We ran GGA-PBEsol on Rb2CdF4 (I4/mmm) (ε_biax = +1.6% in the (001) plane, all other strains zero) and found that its lowest Γ-point phonon frequency excluding acoustic modes (imaginary reported as negative) is 35.02 cm-1, its relative permittivity εr (electronic contribution, averaged over directions) is 2.268, its directionally averaged long-wavelength refractive index is 1.506 and its optical anisotropy Δn (ne − no) is -0.005.
We ran HSE on CsBi2F7 (Cmmm) and found that its ΔHf is -2.57 eV per atom.
When GaBrCl2 (P1) is calculated with HSE06+D3, the lowest Γ-point phonon frequency excluding acoustic modes (imaginary reported as negative) is 74.52 cm-1.
We ran GGA-PBEsol on ordered Cs0.5Rb0.5O (C222_1) and found that its εs is 8.1.
We ran HSE06+D3 on ordered Sc2Se1.5Te1.5 (Cm) and found that its average volume per atom is 27.0 Å^3/atom.
When LuScO2BrCl (Pmm2) is calculated with SevenNet-l3i5+D3(BJ) (machine-learned potential), the lowest Γ-point phonon frequency excluding acoustic modes (imaginary reported as negative) is 21.47 cm-1.
We ran r²SCAN on CaPd3B (P4mm) and found that its ΔHf is -0.58 eV per atom.
We ran GGA-PBEsol on TiV3 (P4/mmm) and found that its average volume per atom is 13.7 Å^3/atom.
We ran HISS on TiIr2In (I4/mmm) (lattice parameters set to HfIr2In values) and found that its mean density of states in a window of roughly ±0.2 eV centred on EF is 0.218 states/eV per atom and its mean Fermi velocity ⟨vF⟩ is 8.716 10⁵ m/s.
We ran rVV10 on TaWS2Se2 (P3m1) (remark: without LO-TO splitting) and found that its highest Γ-point phonon frequency is 384 cm-1.
When PrScSi (I4/mmm) is calculated with HSE, the mean density of states in a window of roughly ±0.2 eV centred on EF is 0.313 states/eV per atom, the spin polarization near the Fermi level is 46.66 % and the maximum local spin moment is 2.252 Bohr magnetons.
We ran MACE-MPA-0 (machine-learned potential) on Pb2C (I-4m2) and found that its ΔHf is 1.01 eV per atom.
When Zn3Ga3Te2SeI3 (P31m) is calculated with HSE06+D3, the lowest Γ-point phonon frequency excluding acoustic modes (imaginary reported as negative) is 46.61 cm-1.
We ran GGA-PBEsol on Ba2CdO3 (Immm) (remark: without LO-TO splitting) and found that its highest Γ-point phonon frequency is 371 cm-1.
We ran rigid-ion Morse (force field) on nickel(II) oxide (NiO) (R-3m) (uniaxial strain ε = -2% along [1-100]) and found that its ω_max(Γ) of the simulation cell is 730.6 cm-1, its ΔE vs. the undeformed cell is 3.432 meV/atom and its σ (uniaxial, tension positive) is -5.979 GPa.
We ran PET-MAD-S 1.6+D3(BJ) (machine-learned potential) on SrBi2O4 (C2/m) (uniaxial strain ε = -2% along [001]) and found that its ΔE vs. the undeformed cell is 0.526 meV/atom and its σ (uniaxial, tension positive) is -0.429 GPa.
When τ-manganese aluminum (uniaxial strain ε = +1% along [100]) is calculated with DFT-LDA (remark: without LO-TO splitting), the highest Γ-point phonon frequency is 364 cm-1.
When Zr3InC (Pm-3m) is calculated with GGA-PBEsol, the average volume per atom is 18.5 Å^3/atom.
We ran HSE on In3PAsSb (Cm) and found that its ΔHf is -0.26 eV per atom.
When W2TaNbC4 (Pmmm) is calculated with r2SCAN+SOC, the computed bandgap energy is 0.00 eV.
We ran r2SCAN+rVV10 on TiWS2Te2 (P-6m2) (+2% uniaxial strain along [11-20], other dimensions held) (remark: without LO-TO splitting) and found that its highest Γ-point phonon frequency is 365 cm-1.
We ran GGA-PBEsol on CdZn3S2Se2 (R3m) (remark: doubtful) and found that its relative permittivity εr (electronic contribution, averaged over directions) is 6.970 and its directionally averaged long-wavelength refractive index is 2.640.
We ran WC on ordered CdS0.5Se0.5 (P-4m2) and found that its computed Eg (direct) is 0.650 eV.
When AcHgO6I (P312) (-1.5% biaxial strain in the (0001) plane) is calculated with DD-PBE0+SOC, the computed bandgap energy is 4.01 eV.
When Hf2ZrS3Se3 (P3m1) is calculated with r2SCAN+D3(BJ) (remark: without LO-TO splitting), the highest Γ-point phonon frequency is 330 cm-1.
We ran r²SCAN on Ru3RhAl4 (Cmmm) and found that its average volume per atom is 13.2 Å^3/atom.
We ran OFR2 on L12 trinickel silicide and found that its mean density of states in a window of roughly ±0.2 eV centred on EF is 0.559 states/eV per atom and its mean Fermi velocity ⟨vF⟩ is 1.532 10⁵ m/s.
When KIrTe2 (P-3m1) is calculated with HSE, the computed bandgap energy is 1.55 eV.
We ran GGA-PBEsol on RbPbTlBr6 (P312) (remark: without LO-TO splitting) and found that its highest Γ-point phonon frequency is 145 cm-1.
When Y3Fe2Mg (P4/mmm) is calculated with r²SCAN (remark: doubtful: it relaxed to a cell whose proportions differ from the given one's by over 8%), the C13 is 33.44 GPa, the C33 is 65.06 GPa, the C44 is 37.07 GPa, the maximum local spin moment is 2.809 Bohr magnetons, the Poisson's ratio from the Hill-averaged bulk and shear moduli is 0.247 and the longitudinal wave speed cL in a polycrystal is 4.418 km s⁻¹.
When Ag2Zn5Al (I4/mmm) is calculated with r²SCAN, the electrical resistivity at 300 K is 8.2 micro-ohm cm.
We ran DFT-LDA on Ta4Al2CN (P-3m1) and found that its mean density of states in a window of roughly ±0.2 eV centred on EF is 0.272 states/eV per atom.